Relaxed structures from a DFT study of an O vacancy near the interface of SiO2 on Si(001)

They can include metastable forms and reference structures, such as a clean host or a free molecule. Learned potentials proposed many of the starting structures, and made any amorphous part.

A reaction's end (FH7O85Si166), relaxed in r2SCAN:
259
Lattice="12.1738 0 0 0 12.1738 0 -0.3008 0.1299 29.8115" pbc="T T T"
O 0.965 8.326 -0.002
O 5.979 6.065 0.099
Si 9.368 11.246 0.125
O 3.819 1.389 0.213
Si 2.46 8.949 0.402
Si 2.269 0.921 0.541
O 10.431 10.086 0.481
Si 4.489 5.548 0.632
Si 11.726 7.672 0.624
Si 7.124 10.566 0.636
Si 5.294 1.926 0.703
Si 11.918 3.907 0.73
Si 7.469 6.609 0.664
Si 9.571 3.283 0.895
O 9.894 0.301 1.022
Si 2.331 10.981 1.683
Si 3.526 7.34 1.817
Si 6.124 0.084 1.926
Si 1.127 2.435 1.948
Si 7.216 8.585 1.927
Si 10.918 9.426 1.925
Si 8.425 4.966 2.034
Si 12.111 5.868 1.978
Si 4.827 3.74 2.074
Si 9.675 1.396 2.223
Si 4.184 11.565 3.148
Si 5.335 8.013 3.234
Si 0.524 10.418 3.166
Si 2.926 3.145 3.318
Si 1.773 6.645 3.255
Si 9.049 9.096 3.33
Si 7.815 0.695 3.435
Si 6.653 4.289 3.409
Si 10.259 5.559 3.384
Si 11.595 1.787 3.452
Si 1.14 8.554 4.544
Si 3.557 1.226 4.564
Si 6.006 6.188 4.637
Si 4.767 9.809 4.627
Si 10.89 3.685 4.693
Si 2.375 4.925 4.722
Si 8.456 10.967 4.669
Si -0.035 12.114 4.726
Si 7.217 2.489 4.788
Si 9.668 7.35 4.757
Si 1.794 0.614 6.023
Si 5.344 1.846 6.02
Si 0.532 4.315 6.048
Si 4.216 5.542 6.033
Si 11.536 7.98 6.019
Si 2.946 9.164 5.974
Si 6.61 10.378 6.011
Si 10.273 11.564 6.05
Si 9.079 3.08 6.077
Si 7.816 6.744 6.054
Si 6.002 0.034 7.378
Si 9.681 1.239 7.4
Si 1.156 2.464 7.369
Si 4.795 3.696 7.376
Si 8.447 4.913 7.408
Si -0.059 6.146 7.391
Si 3.585 7.364 7.379
Si 7.225 8.569 7.405
Si 10.897 9.765 7.421
Si 2.378 10.972 7.389
Si 7.833 0.655 8.74
Si 11.507 1.867 8.745
Si 2.974 3.103 8.728
Si 10.284 5.533 8.749
Si 1.767 6.741 8.745
Si 6.622 4.287 8.754
Si 5.412 7.948 8.763
Si 9.06 9.155 8.772
Si 0.548 10.403 8.764
Si 4.197 11.585 8.753
Si -0.059 0.066 10.122
Si 3.588 1.277 10.075
Si 7.247 2.482 10.123
Si 10.912 3.704 10.107
Si 2.385 4.918 10.109
Si 6.019 6.107 10.13
Si 9.654 7.316 10.138
Si 1.142 8.558 10.101
Si 4.824 9.773 10.118
Si 8.451 11.01 10.098
Si 2.982 9.154 11.432
Si 1.774 0.709 11.459
Si 5.401 1.87 11.453
Si 9.081 3.123 11.476
Si 0.58 4.295 11.473
Si 4.196 5.511 11.5
Si 7.84 6.694 11.524
Si 11.492 7.932 11.465
Si 6.647 10.395 11.48
Si 10.267 11.638 11.458
Si 2.389 11.014 12.716
Si 6.019 0.062 12.816
Si 9.693 1.312 12.825
Si -0.029 6.107 12.825
Si 3.588 7.363 12.835
Si 7.246 8.558 12.833
Si 10.841 9.775 12.768
Si 1.197 2.509 12.898
Si 4.797 3.666 12.855
Si 8.473 4.885 12.939
Si 0.543 10.405 13.993
Si 4.17 11.581 14.124
Si 7.84 0.75 14.157
Si 11.504 1.924 14.217
Si 10.381 5.511 14.245
Si 1.786 6.713 14.201
Si 5.41 7.996 14.188
Si 9.056 9.181 14.199
Si 3.038 3.062 14.316
Si 6.582 4.242 14.265
Si 1.192 8.648 15.386
Si -0.076 12.168 15.389
Si 6.025 6.172 15.503
Si 8.398 11.087 15.458
Si 3.605 1.127 15.617
Si 2.479 4.956 15.641
Si 9.834 7.393 15.566
Si 4.819 9.825 15.559
Si 7.12 2.397 15.716
Si 10.916 3.686 15.692
Si 7.994 6.562 16.701
Si 10.322 11.451 16.719
Si 1.784 0.15 16.781
Si 11.525 8.575 16.799
Si 2.869 9.42 16.807
Si 6.479 10.945 16.808
Si 8.838 3.491 16.904
Si 5.532 1.061 17.014
Si 0.626 4.438 16.98
Si 4.326 5.599 17.016
O 8.326 5.032 17.195
O 10.762 9.948 17.22
O 2.315 10.87 17.335
O 0.187 5.911 17.572
H 4.781 4.368 17.731
H 10.117 0.146 17.907
O 7.826 7.59 17.954
O 1.234 0.893 18.123
O 3.079 8.453 18.125
F 0.103 8.328 18.221
O 6.921 10.149 18.194
O 1.099 3.509 18.252
O 8.976 2.875 18.426
Si 4.136 7.324 18.642
Si 7.023 8.664 18.842
O 10.569 4.819 18.911
Si 11.443 6.169 18.909
H 10.425 7.219 18.864
Si 1.557 2.173 19.044
O 5.517 8.104 18.989
Si 4.583 1.345 19.22
O 3.169 2.192 19.297
Si 9.526 3.841 19.616
O 4.303 12.009 19.796
O 3.689 6.717 20.109
O 5.637 2.097 20.2
O 0.251 6.251 20.178
O 7.817 8.757 20.243
O 8.357 4.668 20.346
O 0.681 2 20.401
H 2.093 11.028 20.577
O 10.386 3.048 20.684
O 6.037 5.712 20.8
H 2.336 7.862 20.983
Si 3.429 11.388 21.042
O 8.025 1.399 21.103
O 8.675 11.073 21.154
O 10.655 0.633 21.295
Si 11.481 2.039 21.253
Si 4.662 6.343 21.377
Si 6.576 1.99 21.515
Si 7.26 4.916 21.492
Si 0.458 6.907 21.634
Si 8.073 9.639 21.575
Si 9.104 0.342 21.708
O 1.655 7.986 21.654
O 4.151 10.086 21.677
O 6.767 3.491 22.092
O 11.269 7.656 22.057
O 3.337 0.354 22.192
O 4.999 7.68 22.206
O 3.954 5.218 22.29
O 6.66 9.79 22.324
O 5.86 1.064 22.646
O 0.726 5.667 22.643
O 9.123 8.985 22.593
Si 5.169 9.24 22.592
O 11.805 2.599 22.74
O 7.797 5.823 22.726
Si 4.328 1.128 23.201
O 3.884 2.675 23.163
O 9.975 4.541 23.179
O 8.961 0.458 23.319
Si 10.36 8.209 23.255
Si 3.845 4.224 23.564
Si 10.995 3.474 23.841
Si 8.954 5.61 23.841
O 9.743 6.988 24.131
Si 1.042 5.293 24.174
O 11.266 9.128 24.241
O 4.925 9.418 24.192
O 2.428 4.495 24.277
O 11.262 0.212 24.479
Si 9.811 0.906 24.61
O 5.022 4.515 24.646
O 4.227 0.439 24.671
O 10.062 2.497 24.725
O -0.112 4.295 24.738
O 1.109 6.65 25.033
O 1.672 11.989 24.954
O 4.786 7.045 25.131
O 8.363 5.062 25.235
Si 5.407 8.502 25.446
O 7.035 8.502 25.59
Si 0.2 12.145 25.613
Si 3.066 12.268 25.747
Si 4.931 5.605 25.841
Si 11.162 9.366 25.849
O 9.042 0.456 25.933
O 9.568 9.425 26.103
O -0.252 10.736 26.312
Si 1.099 7.362 26.481
O 2.242 8.511 26.497
O 0.298 1.307 26.57
Si 8.048 9.259 26.615
O 2.896 1.387 26.718
Si 7.741 5.051 26.72
O 6.271 5.719 26.726
O 11.845 8.122 26.651
O 3.287 10.996 26.715
O 3.665 5.229 26.753
O 7.434 10.745 26.828
O 4.799 8.968 26.878
O 7.456 3.533 27.181
Si 3.303 9.473 27.247
Si 8.255 12.085 27.208
Si 1.548 1.918 27.453
O 1.74 3.538 27.615
O 1.378 6.196 27.592
O 8.725 5.866 27.725
O 7.246 1.02 27.793
Si 2.471 4.994 27.806
O 8.146 8.453 28.011
Si 7.279 2.512 28.412
O 9.315 11.717 28.37
Si 8.732 7.135 28.771
O 3.006 9.385 28.837
O 1.273 1.2 28.883
H -0.156 4.277 29.132
H 6.04 10.485 29.201
O 5.888 2.63 29.25
O 3.163 5.147 29.267
O 10.26 7.415 29.311
O 8.56 2.793 29.351

A reaction's end (FH7O85Si166), relaxed in HSE06:
259
Lattice="12.1738 0 0 0 12.1738 0 -0.3008 0.1299 29.8115" pbc="T T T"
O 0.973 8.318 0.034
O 5.977 6.072 0.13
Si 9.374 11.26 0.119
O 3.826 1.357 0.258
Si 2.466 8.946 0.418
O 10.439 10.12 0.518
Si 2.271 0.913 0.571
Si 4.479 5.557 0.634
Si 5.303 1.899 0.73
Si 7.463 6.618 0.694
Si 11.727 7.68 0.654
Si 7.135 10.559 0.653
Si 11.915 3.902 0.778
Si 9.568 3.291 0.936
O 9.858 0.333 1.007
Si 2.33 10.969 1.708
Si 3.524 7.335 1.841
Si 10.916 9.432 1.948
Si 6.125 0.059 1.957
Si 1.124 2.421 1.982
Si 12.104 5.87 2.01
Si 7.212 8.584 1.96
Si 4.819 3.733 2.069
Si 8.418 4.97 2.066
Si 9.663 1.389 2.242
Si 0.529 10.398 3.194
Si 4.183 11.539 3.172
Si 2.932 3.127 3.335
Si 1.775 6.628 3.28
Si 5.332 7.995 3.262
Si 6.641 4.272 3.422
Si 10.256 5.544 3.415
Si 9.05 9.077 3.355
Si 7.814 0.669 3.462
Si 11.589 1.758 3.469
Si 3.557 1.203 4.58
Si 1.136 8.53 4.569
Si 10.886 3.658 4.71
Si 2.374 4.901 4.742
Si 5.997 6.162 4.661
Si 4.758 9.784 4.655
Si 8.45 10.941 4.695
Si -0.039 12.089 4.748
Si 7.208 2.469 4.803
Si 9.661 7.329 4.787
Si 1.793 0.588 6.036
Si 5.341 1.812 6.039
Si 11.534 7.948 6.043
Si 2.939 9.131 6
Si 6.603 10.345 6.033
Si 9.072 3.052 6.091
Si 0.533 4.28 6.064
Si 4.211 5.507 6.061
Si 7.807 6.713 6.079
Si 10.27 11.533 6.068
Si 9.677 1.207 7.411
Si 1.157 2.429 7.389
Si 4.785 3.65 7.402
Si 8.438 4.878 7.428
Si -0.064 6.106 7.409
Si 3.574 7.327 7.403
Si 7.211 8.535 7.428
Si 10.888 9.732 7.438
Si 2.369 10.944 7.401
Si 5.994 12.173 7.397
Si 7.834 0.611 8.748
Si 11.504 1.828 8.756
Si 2.971 3.042 8.765
Si 6.612 4.241 8.774
Si 10.28 5.488 8.764
Si 1.761 6.687 8.77
Si 5.397 7.912 8.788
Si 9.052 9.116 8.787
Si 0.54 10.367 8.772
Si 4.184 11.547 8.769
Si 3.579 1.21 10.126
Si 7.245 2.426 10.131
Si 10.905 3.656 10.123
Si 2.377 4.856 10.137
Si 5.995 6.061 10.144
Si 9.645 7.272 10.144
Si 1.132 8.518 10.1
Si 4.799 9.74 10.136
Si 8.447 10.97 10.113
Si -0.066 12.198 10.13
Si 2.955 9.105 11.449
Si 1.751 0.622 11.503
Si 5.419 1.805 11.478
Si 9.075 3.061 11.485
Si 0.57 4.223 11.498
Si 4.182 5.455 11.532
Si 7.825 6.641 11.515
Si 11.488 7.889 11.461
Si 6.629 10.367 11.481
Si 10.27 11.594 11.469
Si 9.693 1.256 12.847
Si -0.024 6.065 12.811
Si 7.205 8.511 12.794
Si 10.845 9.729 12.769
Si 2.338 10.919 12.784
Si 1.181 2.425 12.931
Si 4.821 3.601 12.867
Si 8.451 4.827 12.923
Si 3.541 7.314 12.851
Si 6.036 12.185 12.871
Si 9.014 9.153 14.124
Si 0.505 10.263 14.105
Si 4.152 11.521 14.133
Si 7.88 0.691 14.227
Si 10.363 5.469 14.18
Si 1.751 6.654 14.243
Si 5.381 7.948 14.156
Si 11.491 1.829 14.269
Si 3.058 2.975 14.295
Si 6.596 4.188 14.296
Si 9.744 7.359 15.435
Si 5.986 6.141 15.482
Si 4.779 9.749 15.538
Si 8.418 10.98 15.5
Si -0.114 12.047 15.476
Si 3.596 1.064 15.627
Si 10.927 3.688 15.643
Si 2.517 4.86 15.598
Si 1.049 8.481 15.568
Si 7.174 2.361 15.782
Si 7.942 6.598 16.648
Si 2.838 9.315 16.806
Si 6.438 10.896 16.777
Si 10.333 11.225 16.842
Si 1.787 12.232 16.814
Si 8.901 3.571 16.911
Si 0.688 4.315 16.921
Si 5.541 1.014 17
Si 4.317 5.554 17.003
Si 11.306 8.239 16.974
O 8.271 5.068 17.119
O 2.343 10.782 17.32
O 10.819 9.758 17.505
O 0.446 5.765 17.613
H 4.808 4.328 17.698
O 7.859 7.648 17.898
H 10.095 12.109 18.011
O 1.046 3.305 18.144
O 3.083 8.394 18.141
O 1.276 0.726 18.206
O 6.859 10.157 18.189
O 9.292 3.203 18.456
Si 11.66 6.579 18.636
Si 4.151 7.275 18.643
Si 7.026 8.675 18.824
O 10.362 5.65 18.937
Si 1.586 2.073 19.024
O 5.545 8.054 18.957
H 11.43 9.952 19.104
Si 4.6 1.329 19.202
O 3.195 2.175 19.207
Si 9.734 4.301 19.579
O 4.308 12.019 19.828
O 0.31 6.811 19.999
F 11.823 9.947 19.958
O 3.732 6.649 20.084
O 5.599 2.137 20.182
O 7.855 8.853 20.199
O 0.784 1.994 20.425
O 10.871 3.575 20.437
O 8.479 4.743 20.466
H 2.089 11.085 20.622
O 6.119 5.786 20.763
O 10.543 0.995 21.055
O 7.955 1.452 21.058
Si 11.532 2.285 21.127
Si 3.436 11.43 21.085
O 8.761 11.169 21.175
Si 4.722 6.377 21.342
H 1.512 9.093 21.287
Si 6.533 2.057 21.497
Si 7.292 4.977 21.511
Si 8.085 9.743 21.537
Si 9.114 0.495 21.641
Si 0.443 7.182 21.565
O 4.116 10.122 21.732
O 1.585 8.291 21.809
O 11.153 7.673 22.027
O 6.747 3.553 22.055
O 3.342 0.4 22.223
O 5.045 7.726 22.159
O 6.64 9.906 22.224
O 4.078 5.228 22.264
O 0.842 5.89 22.469
O 9.054 9.046 22.603
Si 5.195 9.277 22.57
O 5.845 1.145 22.655
O 11.753 2.699 22.672
O 7.731 5.857 22.798
Si 4.325 1.18 23.232
O 3.856 2.715 23.208
O 9.898 4.571 23.186
Si 10.29 8.254 23.241
O 9.078 0.65 23.254
Si 3.88 4.278 23.545
Si 11.005 3.575 23.806
Si 8.913 5.652 23.878
Si 1.089 5.464 24.01
O 9.694 7.036 24.134
O 2.447 4.635 24.17
O 11.222 9.164 24.209
O 5.006 9.423 24.18
O 11.321 0.267 24.466
Si 9.891 0.999 24.597
O -0.081 4.485 24.567
O 4.245 0.479 24.698
O 5.035 4.54 24.653
O 10.195 2.576 24.783
O 1.158 6.78 24.929
O 1.708 12.005 24.981
O 4.794 7.068 25.157
O 8.375 5.094 25.285
Si 5.433 8.519 25.457
O 7.055 8.512 25.634
Si 0.23 12.164 25.616
Si 3.094 0.122 25.779
Si 4.939 5.622 25.849
Si 11.166 9.382 25.821
O 9.091 0.493 25.889
O 9.586 9.42 26.129
O -0.251 10.752 26.28
Si 1.129 7.4 26.415
O 2.262 8.549 26.505
O 0.324 1.304 26.598
O 11.871 8.142 26.601
Si 8.069 9.282 26.642
O 3.68 5.206 26.748
O 6.268 5.742 26.745
O 2.914 1.409 26.752
Si 7.738 5.083 26.76
O 7.482 10.783 26.808
O 3.311 11.028 26.753
O 4.812 9.004 26.876
O 7.45 3.573 27.231
Si 8.314 12.12 27.177
Si 3.32 9.499 27.265
Si 1.561 1.929 27.482
O 1.388 6.201 27.494
O 1.74 3.55 27.636
O 7.311 1.054 27.766
Si 2.472 5.011 27.785
O 8.713 5.905 27.763
O 8.158 8.497 28.051
Si 7.299 2.521 28.435
O 9.34 11.729 28.365
Si 8.729 7.17 28.805
O 1.288 1.217 28.913
O 3.012 9.387 28.854
H -0.163 4.261 29.178
H 6.037 10.471 29.23
O 5.908 2.574 29.276
O 3.148 5.208 29.251
O 10.256 7.431 29.348
O 8.566 2.821 29.383

A reaction's end (FH7O85Si166), relaxed in HSE06:
259
Lattice="12.1738 0 0 0 12.1738 0 -0.3008 0.1299 29.8115" pbc="T T T"
O 0.961 8.328 0.031
O 5.983 6.076 0.128
Si 9.374 11.258 0.149
O 3.824 1.378 0.252
Si 2.455 8.952 0.419
O 10.44 10.11 0.518
Si 2.273 0.92 0.57
Si 4.493 5.555 0.644
Si 11.72 7.679 0.65
Si 5.3 1.92 0.725
Si 7.471 6.617 0.688
Si 7.133 10.572 0.663
Si 11.916 3.91 0.765
Si 9.571 3.295 0.93
O 9.882 0.324 1.034
Si 2.332 10.981 1.706
Si 3.525 7.343 1.83
Si 6.126 0.083 1.952
Si 1.127 2.437 1.972
Si 12.108 5.875 2.002
Si 7.217 8.59 1.95
Si 10.92 9.433 1.951
Si 4.829 3.743 2.083
Si 8.425 4.978 2.062
Si 9.671 1.404 2.246
Si 5.333 8.017 3.247
Si 0.528 10.419 3.188
Si 4.184 11.564 3.164
Si 2.929 3.15 3.33
Si 1.775 6.649 3.27
Si 6.65 4.293 3.424
Si 10.259 5.566 3.406
Si 9.049 9.098 3.35
Si 7.815 0.697 3.456
Si 11.596 1.787 3.468
Si 3.557 1.229 4.572
Si 6.004 6.193 4.646
Si 1.143 8.556 4.558
Si 4.766 9.811 4.641
Si 10.89 3.687 4.702
Si 2.376 4.929 4.732
Si 8.455 10.969 4.684
Si -0.036 12.115 4.741
Si 7.215 2.494 4.8
Si 9.668 7.354 4.776
Si 1.795 0.619 6.029
Si 5.341 1.849 6.026
Si 4.216 5.548 6.04
Si 11.538 7.984 6.03
Si 2.945 9.168 5.984
Si 6.608 10.381 6.019
Si 9.078 3.084 6.082
Si 0.532 4.318 6.053
Si 7.813 6.748 6.063
Si 10.271 11.567 6.06
Si 5.999 0.038 7.379
Si 9.678 1.244 7.403
Si 1.156 2.468 7.37
Si 4.794 3.699 7.376
Si 8.446 4.916 7.41
Si -0.06 6.149 7.394
Si 3.584 7.368 7.383
Si 7.223 8.573 7.41
Si 10.896 9.769 7.427
Si 2.376 10.978 7.391
Si 7.829 0.66 8.738
Si 11.505 1.872 8.741
Si 2.973 3.108 8.726
Si 10.282 5.537 8.747
Si 1.765 6.744 8.744
Si 6.62 4.288 8.751
Si 5.41 7.952 8.764
Si 9.057 9.159 8.773
Si 0.546 10.411 8.764
Si 4.194 11.59 8.751
Si -0.062 0.074 10.116
Si 3.587 1.282 10.069
Si 7.242 2.484 10.118
Si 10.909 3.708 10.1
Si 2.383 4.92 10.103
Si 6.016 6.108 10.122
Si 9.65 7.319 10.131
Si 1.139 8.563 10.092
Si 4.82 9.779 10.111
Si 8.448 11.017 10.092
Si 1.771 0.719 11.447
Si 5.398 1.872 11.448
Si 2.978 9.158 11.42
Si 10.264 11.649 11.448
Si 9.076 3.125 11.464
Si 0.576 4.298 11.462
Si 4.194 5.513 11.489
Si 7.835 6.696 11.512
Si 11.489 7.939 11.451
Si 6.642 10.404 11.467
Si 10.838 9.784 12.747
Si 2.385 11.022 12.694
Si 6.021 0.067 12.812
Si 9.689 1.32 12.817
Si 4.788 3.668 12.844
Si -0.031 6.113 12.804
Si 3.585 7.365 12.817
Si 7.236 8.564 12.809
Si 1.192 2.515 12.888
Si 8.464 4.884 12.921
Si 0.542 10.412 13.965
Si 4.164 11.584 14.102
Si 7.843 0.754 14.154
Si 11.501 1.931 14.207
Si 6.574 4.239 14.246
Si 10.372 5.519 14.213
Si 1.781 6.722 14.178
Si 5.404 8 14.164
Si 9.045 9.193 14.163
Si 3.029 3.068 14.306
Si 1.166 8.651 15.353
Si 8.405 11.084 15.447
Si -0.083 12.165 15.367
Si 6.02 6.172 15.473
Si 9.82 7.407 15.511
Si 4.806 9.826 15.532
Si 3.598 1.126 15.592
Si 2.469 4.969 15.626
Si 7.114 2.404 15.705
Si 10.911 3.706 15.669
Si 7.988 6.58 16.665
Si 10.336 11.428 16.71
Si 1.78 0.142 16.752
Si 11.499 8.537 16.771
Si 2.849 9.411 16.772
Si 6.466 10.953 16.771
Si 8.835 3.517 16.88
Si 5.519 1.06 16.992
Si 0.619 4.443 16.97
Si 4.324 5.605 16.989
O 8.338 5.059 17.172
O 10.809 9.949 17.231
O 2.308 10.862 17.303
O 0.175 5.906 17.602
H 4.773 4.372 17.701
H 10.123 0.136 17.886
O 7.778 7.622 17.892
H 0.004 8.163 18.021
O 1.237 0.889 18.092
O 3.046 8.431 18.088
O 1.088 3.498 18.231
O 6.887 10.17 18.165
O 8.981 2.899 18.398
Si 4.123 7.326 18.618
Si 6.995 8.684 18.803
Si 1.55 2.162 19.02
O 10.566 4.835 18.961
Si 11.487 6.127 18.963
O 5.49 8.124 18.958
F 10.427 7.299 19.053
Si 4.567 1.327 19.209
O 3.16 2.187 19.278
Si 9.512 3.832 19.615
O 4.265 12.003 19.796
O 3.696 6.715 20.091
O 5.636 2.055 20.186
O 0.327 6.27 20.183
O 7.785 8.778 20.202
O 0.665 1.978 20.371
O 8.342 4.639 20.353
H 2.092 10.987 20.623
O 10.372 3.01 20.655
O 6.044 5.719 20.807
H 2.384 7.858 21.01
O 8.017 1.385 21.128
Si 3.428 11.379 21.063
Si 11.473 2.015 21.233
O 8.656 11.067 21.165
O 10.646 0.612 21.298
Si 4.66 6.339 21.365
Si 6.56 1.968 21.511
Si 7.247 4.895 21.496
Si 8.073 9.618 21.548
Si 9.097 0.327 21.723
Si 0.506 6.917 21.652
O 1.689 8.007 21.659
O 4.187 10.101 21.698
O 6.732 3.474 22.072
O 11.316 7.643 22.076
O 3.328 0.349 22.206
O 4.968 7.672 22.207
O 3.956 5.204 22.27
O 6.683 9.73 22.343
O 9.152 8.95 22.522
O 5.845 1.053 22.649
O 0.776 5.666 22.636
Si 5.18 9.223 22.605
O 11.8 2.591 22.71
O 7.789 5.774 22.743
Si 4.319 1.124 23.212
O 3.887 2.672 23.169
O 9.989 4.536 23.182
Si 10.365 8.196 23.238
O 8.975 0.441 23.334
Si 3.858 4.223 23.553
Si 11.008 3.462 23.824
Si 8.959 5.592 23.846
O 9.73 6.982 24.105
Si 1.064 5.284 24.169
O 11.24 9.123 24.239
O 4.938 9.398 24.203
O 2.451 4.496 24.278
O 11.273 0.213 24.502
Si 9.821 0.901 24.621
O 5.035 4.526 24.628
O 4.218 0.443 24.683
O 10.078 2.49 24.712
O -0.087 4.276 24.71
O 1.117 6.637 25.03
O 1.672 11.986 24.974
O 4.787 7.042 25.167
O 8.397 5.056 25.255
Si 5.408 8.5 25.471
O 7.032 8.51 25.626
Si 0.204 12.133 25.635
Si 4.941 5.591 25.844
Si 11.16 9.35 25.849
Si 3.064 12.265 25.763
O 9.056 0.466 25.949
O 9.572 9.403 26.126
O -0.253 10.716 26.311
Si 1.11 7.349 26.476
O 2.244 8.502 26.506
O 0.306 1.283 26.605
O 11.855 8.105 26.637
Si 8.054 9.261 26.642
O 2.898 1.377 26.74
Si 7.759 5.047 26.733
O 6.286 5.7 26.716
O 3.281 10.991 26.725
O 3.688 5.185 26.759
O 7.457 10.753 26.846
O 4.791 8.974 26.893
O 7.474 3.535 27.208
Si 8.275 12.093 27.227
Si 3.294 9.47 27.26
Si 1.554 1.906 27.48
O 1.749 3.527 27.638
O 1.401 6.181 27.578
O 8.723 5.877 27.743
O 7.272 1.028 27.813
Si 2.49 4.98 27.811
O 8.147 8.458 28.038
Si 7.291 2.516 28.438
O 9.325 11.72 28.394
Si 8.732 7.14 28.792
O 2.988 9.387 28.848
O 1.285 1.2 28.912
H -0.164 4.275 29.167
H 6.05 10.491 29.23
O 5.897 2.612 29.271
O 3.177 5.16 29.269
O 10.254 7.42 29.34
O 8.559 2.816 29.385
